DFT results

Q: What does rev-vdW-DF2 give for a 2D sheet of monoclinic Sn2S3Se in Cm (layer number N = 1) (remark: doubtful)?
A: The conduction-band effective mass is 0.36 mₑ.